Simulation summary

compound & symmetry & functional & energy of formation [eV per atom] \\
\hline
CaLa2Zn & P4/mmm & WC & -0.10 \\
GaAg2BSe3S & P1 & LDA & -0.30 \\